According to r2SCAN, the (010) surface of Fr3WAsSe3 (space group Pnma) has a surface energy of 0.16 J/m2.
At the RPBE level, the (100) face of GaLa₃O (space group Pm3̄m) shows an adsorption energy of N by RPBE of -1.73 eV.
At the r2SCAN+U level, a neutral O vacancy in NiHfO3 (space group R-3) shows a change of the net moment by a vacancy of 0.00 μB.
According to PET-MAD, on structures that it relaxed and DFT didn't, the (001) surface of Sc3Mn18Sn19 (space group C2/m) (remark: on the second side of (001), nearest to Mn and Sn) has a barrier to splitting gaseous H2 by a learned potential, which relaxed the structures of 0.56 eV and a transition-state energy for splitting H2 by a learned potential, which relaxed the structures of 0.56 eV.
At the r2SCAN level, Au₄Ir₃Rh₃Zr₂ (space group P3̄m1) shows a volume of 16.1 Å³/atom.
At the r2SCAN+U level, AlFeLi₂O₄ (space group I4̄) shows a calculated least direct gap of 3.68 eV.
According to G0W0@r2SCAN, La3ScO6 (space group R-3) has a calculated band gap by G0W0 of 6.51 eV.
According to r2SCAN, CuMg₂Zn₃ (space group P6₃/mmc) has a formation energy of -0.20 eV/atom.
At the r2SCAN+rVV10 level, MgHg3SeS3 (space group Pmm2) shows a magnetic moment of 0.00 μB/atom.
At the r2SCAN level, a neutral Mn vacancy in Mn2Co5Si12 (space group P4/mmm) (Mn-rich) shows a formation energy of 0.38 eV.
According to HSE06, S₇SeZr₄ (space group P3m1) has a calculated least direct gap of 1.82 eV and a calculated band gap with spin-orbit coupling of 1.66 eV.
At the r2SCAN level, the (013) face of B₅CN₄ (space group Pmma) shows a work function of 4.43 eV.